Simulation summary

crystal & symmetry & theory & volume [Å³ per atom] \\
\hline
CsTlTiF6 (cesium thallium titanium fluoride) & P3m1, No. 156 & PBEsol & 18 \\